DFT results

AlAuSe$_{2}$ [#115] by r2SCAN+rVV10 → lowest optical phonon at the zone centre (negative if imaginary) -103.1 cm⁻¹
gamma′-AlPt$_{3}$, -0.8% biaxial strain in the (110) plane by DFT-r2SCAN → lowest optical phonon at the zone centre (negative if imaginary) 97.01 cm⁻¹
FeMn$_{2}$Zn [#123] by DFT-PBEsol → lowest optical phonon at the zone centre (negative if imaginary) 121.0 cm⁻¹
rock-salt CaTe [Fm-3m], -2.4% biaxial strain in the (001) plane by DFT-PBEsol → lowest optical phonon at the zone centre (negative if imaginary) 148.8 cm⁻¹, mean lattice thermal conductivity at 300 K 14.52 W/(m K), lattice thermal conductivity across the c axis at 300 K 16.70 W/(m K), lattice thermal conductivity along the c axis at 300 K 10.15 W/(m K), mean lattice thermal conductivity at 300 K with a single isotope of each element 15.30 W/(m K)
AsGdO$_{4}$ [#141], +1.12% shear strain between [110] and [001] by DFT-HSE06 → lowest optical phonon at the zone centre (negative if imaginary) 99.89 cm⁻¹
HgS$_{2}$Te$_{3}$Zn$_{4}$ [#160] by MACE-MPA-0 (machine-learned potential) → lowest optical phonon at the zone centre (negative if imaginary) 18.96 cm⁻¹
Cl$_{4}$InNa$_{2}$Tl [#10] by DFT-r2SCAN → lowest optical phonon at the zone centre (negative if imaginary) 21.65 cm⁻¹, mean electronic relative permittivity 3.467, long-wavelength refractive index (mean over directions) 1.862
CaCu2Al3 [P6/mmm] by PET-OMAD-S (machine-learned potential) → lowest optical phonon at the zone centre (negative if imaginary) 111.5 cm⁻¹
Rb2LaBiTe4 [P2/m], on the lattice of Cs2LaBiTe4 by DFT-r2SCAN → lowest optical phonon at the zone centre (negative if imaginary) 27.08 cm⁻¹, mean electronic relative permittivity 6.992, long-wavelength refractive index (mean over directions) 2.644
Cu2ZnGeTe4 [I-42m] by WC → lowest optical phonon at the zone centre (negative if imaginary) 46.53 cm⁻¹
Ba$_{2}$Cl$_{2}$MgTe$_{2}$ [#139] by BLYP → lowest optical phonon at the zone centre (negative if imaginary) -95.45 cm⁻¹, mean electronic relative permittivity 4.483, long-wavelength refractive index (mean over directions) 2.117, birefringence (extraordinary less ordinary index) -0.261
Ga$_{4}$HgP$_{4}$S [#160] by DFT-PBEsol → lowest optical phonon at the zone centre (negative if imaginary) 29.13 cm⁻¹